clean a-InGaZnO₄ slab, surface Zn atom (bonded to 4 O; 1.8 Å below the adsorbate-free surface's top heavy atom) beside reacted AlMe2Cl (split into CH3AlCl (on O) and CH3 (on O)), coverage = 0.86/nm2 by r2SCAN ΔSCF on r2SCAN+rVV10 geometries (remark: its lab check passed, but had no case like this; one small patch, and a learned potential made the glass; other products may be lower) -> Zn 2p3/2 binding energy shift relative to the substrate peak 0.15 eV, Zn 2p3/2 CLS in the initial-state approximation, relative to the substrate peak 0.04 eV, final-state contribution to the Zn 2p3/2 core-level shift relative to the substrate peak 0.11 eV
hydroxylated wurtzite ZnO(0001), with 5.6 bridging OH per nm², surface Zn atom (bonded to 4 O; 1.2 Å below the adsorbate-free surface's top heavy atom; one of 4 alike) beside reacted SiMe3Cl (split into C3H9Si (on O) and Cl (on Zn)), coverage 0.92 per nm² by r2SCAN ΔSCF on r2SCAN+rVV10 geometries (remark: its lab check passed, but had no case like this; the slab has an unscreened polarization field; the slab's own field lowers the top's lines by roughly 0.2 eV against the substrate's; other products may be lower) -> Zn 2p3/2 binding energy shift relative to the substrate peak 0.43 eV, Zn 2p3/2 CLS in the initial-state approximation, relative to the substrate peak 0.14 eV